compound & system & method & remark & result \\
\hline
Ge(100)-(2×1), with one OH and one H on each dimer, and every OH on the same side of the row & surface O atom (bonded to H, and to Hf of the adsorbate; donating an H bond to Cl; level with the adsorbate-free surface's top heavy atom) beside reacted HfCl4 (split into Cl3HHfO (with OH from the slab, on O) and Cl (on Ge)), coverage 0.78 per nm² & HSE06 ΔSCF on r2SCAN+rVV10 geometries & its lab check passed, but had no case like this; other products may be lower & EB(O 1s) (adsorbate-free surface E_vac = 0, calibrated to one experimental line) 536.03 eV \\
cleavage of the Ge–O bond of GeF₃–OSi(OH)₃, a molecular model of germanium silicate, by HF together with H₃O⁺ in water & extra explicit H2O: 3, etchant: 1 mol/L, preassociated, mechanism: associative & ωB97M-V/C-PCM//B3LYP-D4 & this method missed its lab check; the change with temperature is unreliable & common logarithm of the transition-state theory (TST) rate per bond per second with 1 molar pre-associated etchant at 80 °C 6.5 \\
bare C54-phase TiSi₂(001) & surface Ti atom (bonded to H and 8 Si, and to B of the adsorbate; level with the adsorbate-free surface's top heavy atom) beside intact adsorbed BH3, adsorbed at an areal density of 0.64/nm² & r2SCAN+rVV10 & the thin slab distorts; the surface is metastable, as it has a lower form; a bond of the surface opens & length of the Ti–H bond 2.09 Å; shortest Ti-Si bond distance 2.53 Å; longest Ti–Si bond length 2.98 Å; Ti(surface)-B(adsorbate) bond distance 2.75 Å \\
amorphous InGaZnO_x (In/Ga/Zn molar ratio 1/4/1) & O atom (bonded to 2 In and 1 Ga at 1.85 to 2.19 Å), melt-quench model no. 6, without defects & DFT (r2SCAN) & such values missed their lab check; a learned potential made the glass & ¹⁷O C_Q 5.09 MHz; asymmetry parameter of the nuclear quadrupole interaction 0.33 \\